Calculated properties

BaIn2Sb4 (space group Pnma) by r²SCAN+rVV10 -> density 6.22 g/cm³, formation energy ΔEcp relative to the most competing phases 1 meV atom⁻¹, cohesive energy (E_coh) 3.17 eV/atom; vs experiment: density 6.327 g/cm³ (orthorhombic, calculated from lattice parameters)
Zr4IrGa (space group P4/mcc) by PBEsol -> density 8.77 g/cm³, formation energy ΔEcp relative to the most competing phases 23 meV atom⁻¹, electronic DOS g(EF) 1.37 per eV per atom
NiSb2O4 (space group P42/mbc) by r²SCAN+U -> density 5.75 g/cm³, formation energy ΔEcp relative to the most competing phases -28 meV atom⁻¹
potassium hexafluorogallate (space group Fm-3m) by r2SCAN -> density 3.04 g/cm³, formation energy ΔEcp relative to the most competing phases 24 meV atom⁻¹, cohesive energy (E_coh) 4.10 eV/atom
Mn3Co4Ge6 (space group Cmm2) by r2SCAN -> density 8.06 g/cm³, formation energy ΔEcp relative to the most competing phases 118 meV atom⁻¹, cohesive energy (E_coh) 4.07 eV/atom, electronic DOS g(EF) 0.28 per eV per atom
GdNi4Cd (space group F-43m) by r2SCAN -> density 9.79 g/cm³, formation energy ΔEcp relative to the most competing phases -26 meV atom⁻¹, cohesive energy (E_coh) 4.24 eV/atom, electronic DOS g(EF) 0.44 per eV per atom
Sr4Mo4O11 (space group P4/mmm) by r2SCAN -> density 6.05 g/cm³, formation energy ΔEcp relative to the most competing phases 100 meV atom⁻¹, cohesive energy (E_coh) 5.70 eV/atom, electronic DOS g(EF) 0.08 per eV per atom
Zn3MnS4 (space group P3m1) by HSE06 -> density 3.83 g/cm³, formation energy ΔEcp relative to the most competing phases 9 meV atom⁻¹
Ti2VO5 (space group Cmcm) by r²SCAN+U -> density 4.05 g/cm³, formation energy ΔEcp relative to the most competing phases 31 meV atom⁻¹, electronic DOS g(EF) 0.13 per eV per atom
TlLa3O6 (space group Ibca), no spin by r2SCAN -> density 6.73 g/cm³, cohesive energy (E_coh) 5.99 eV/atom
Fe7Ni5 (space group P4/mmm) by r2SCAN -> density 8.38 g/cm³, formation energy ΔEcp relative to the most competing phases 14 meV atom⁻¹, cohesive energy (E_coh) 4.74 eV/atom, electronic DOS g(EF) 0.64 per eV per atom
calcium magnesium silicide (space group Pnma) by r²SCAN+rVV10 -> density 2.26 g/cm³, cohesive energy (E_coh) 3.46 eV/atom
Cs3Mg2H7 (space group I4/mmm) by r2SCAN -> density 3.55 g/cm³, formation energy ΔEcp relative to the most competing phases 35 meV atom⁻¹, cohesive energy (E_coh) 2.13 eV/atom
CaY2Te4 (space group P2/m) by r²SCAN+rVV10 -> density 5.06 g/cm³, formation energy ΔEcp relative to the most competing phases 13 meV atom⁻¹, cohesive energy (E_coh) 4.73 eV/atom
pyrochlore lanthanum dititanate (space group Fd-3m) by r2SCAN -> density 5.69 g/cm³, formation energy ΔEcp relative to the most competing phases 62 meV atom⁻¹, cohesive energy (E_coh) 6.94 eV/atom; vs experiment: La2Ti2O7 (P21): density 5.6 g/cm³
CuGaOS (space group P2_1/c) by r2SCAN -> density 4.49 g/cm³, formation energy ΔEcp relative to the most competing phases 90 meV atom⁻¹, cohesive energy (E_coh) 4.20 eV/atom
VFeCo4Ga2 (space group R-3m) by r2SCAN -> density 8.58 g/cm³, formation energy ΔEcp relative to the most competing phases 7 meV atom⁻¹, cohesive energy (E_coh) 4.52 eV/atom, electronic DOS g(EF) 0.25 per eV per atom
ordered Ba0.5Sr0.5TiO3 (space group P4/mmm) by r²SCAN+U -> density 5.60 g/cm³, formation energy ΔEcp relative to the most competing phases 3 meV atom⁻¹
LaCu2O4 (space group C2/c) by r²SCAN+U -> density 6.49 g/cm³, formation energy ΔEcp relative to the most competing phases -21 meV atom⁻¹
Sr2MnZrO6 (space group I4/m) by r²SCAN+U -> density 5.60 g/cm³, formation energy ΔEcp relative to the most competing phases -6 meV atom⁻¹
BiScO4 (space group P2/c) by r2SCAN -> density 6.97 g/cm³, formation energy ΔEcp relative to the most competing phases 23 meV atom⁻¹, cohesive energy (E_coh) 5.08 eV/atom
FeCo3Ni3 (space group P6_3/m) by r2SCAN -> density 9.05 g/cm³, formation energy ΔEcp relative to the most competing phases 31 meV atom⁻¹, cohesive energy (E_coh) 4.72 eV/atom, electronic DOS g(EF) 0.58 per eV per atom
ZnAl2GeN4 (space group I-42m) by r2SCAN -> density 4.73 g/cm³, formation energy ΔEcp relative to the most competing phases 9 meV atom⁻¹, cohesive energy (E_coh) 4.93 eV/atom
Co4GeO8 (space group F-43m), no spin by r2SCAN -> density 5.75 g/cm³, cohesive energy (E_coh) 4.87 eV/atom
CoNiPt2 (space group P4/mmm) by r2SCAN -> density 15.95 g/cm³, formation energy ΔEcp relative to the most competing phases 7 meV atom⁻¹, cohesive energy (E_coh) 5.32 eV/atom, electronic DOS g(EF) 0.99 per eV per atom
Ca2V3O8 (space group C2/m) by r²SCAN+U -> density 3.83 g/cm³, formation energy ΔEcp relative to the most competing phases 23 meV atom⁻¹
euclase (BeAlSiO4(OH)) by r²SCAN+rVV10 -> density 3.11 g/cm³, formation energy ΔEcp relative to the most competing phases -5 meV atom⁻¹, cohesive energy (E_coh) 6.06 eV/atom; vs experiment: density 3.1 g/cm³ (euclase, specific gravity)
AgMgGaTe3 (space group Cm) by r2SCAN -> density 5.08 g/cm³, formation energy ΔEcp relative to the most competing phases 29 meV atom⁻¹, cohesive energy (E_coh) 2.92 eV/atom
MnSiF6 (space group R-3) by r²SCAN+U -> density 3.43 g/cm³, formation energy ΔEcp relative to the most competing phases -54 meV atom⁻¹
Hg3Te2Cl2 (space group I2_13) by r²SCAN+rVV10 -> density 7.63 g/cm³, formation energy ΔEcp relative to the most competing phases -58 meV atom⁻¹, cohesive energy (E_coh) 1.96 eV/atom; vs experiment: density 7.12 g/cm³ (powder)
Ca2LaO2(AsO4) (space group Cmc2_1), no spin by r2SCAN -> density 4.40 g/cm³, cohesive energy (E_coh) 5.68 eV/atom
Zr2TlC (space group P63/mmc) by r2SCAN -> density 8.93 g/cm³, formation energy ΔEcp relative to the most competing phases -63 meV atom⁻¹, cohesive energy (E_coh) 6.02 eV/atom, electronic DOS g(EF) 0.28 per eV per atom; vs experiment: density 9.17 g/cm³ (M2AX (211 MAX phase), theoretical density from lattice parameters)